Q: What does r²SCAN+rVV10//rev-vdW-DF2 give for the surface reaction Ru(acac)2(CO)2* -> Ru(acac)(CO)2* + acac* on the (0001) surface of Ru precovered with 5.0 H per nm² (1.59 nm² cell, acac: acetylacetonate) (remark: the same calculation in rev-vdW-DF2 missed its lab check on clean surfaces' barriers; the search may have missed a lower arrangement of the layer; DFT didn't follow the whole path)?
A: The intrinsic activation energy of the surface step, from the adsorbed reactant is 0.69 eV and the apparent activation energy relative to the gas-phase reactant is -2.75 eV.